Computed values

We ran HISS on an O vacancy with added 2 H near the interface of amorphous SiO2 on amorphous InGaZnO4 (model 2) (5.7 angstroms inside the SiO2 (amorphous) from interface 1) (remark: one site in one model; shallow levels aren't counted; the passivant doesn't stay bonded at the defect; includes a wider rearrangement of the stack; its depth differs with its charge) and found that its lowest-formation-energy charge state with the Fermi level at the valence band edge of amorphous InGaZnO4 is 4 e and its thermodynamically stable charge state for E_F at the a-InGaZnO4 CBM is 0.00 e.
We ran TASK on an O vacancy near the interface of amorphous Al2O3 on amorphous InGaZnO4 (2.5 Å into the amorphous InGaZnO4 from interface 2) (remark: one site in one model; shallow levels aren't counted; a nearby site is lower; a lower state of another sort isn't counted; a lower structure may be missing) and found that its lowest-formation-energy charge state with the Fermi level at the valence band edge of amorphous InGaZnO4 is 2 e and its thermodynamically stable charge state for E_F at the a-InGaZnO4 CBM is 0.00 e.
We ran DFT-r2SCAN on O_i point defect near the interface of a-HfO2 on a-InGaZnO4 (within amorphous InGaZnO4, 1.4 Å off interface 1, attached to 1 O in charge state q = +2, to 1 Ga and 3 Zn in charge state q = -2) (remark: one site in one model; shallow levels aren't counted; includes a wider rearrangement of the stack; the defect moves or rebonds away from this site) and found that its lowest-formation-energy charge state with the Fermi level at the valence band edge of amorphous InGaZnO4 is 1 e and its thermodynamically stable charge state for E_F at the a-InGaZnO4 CBM is -2 e.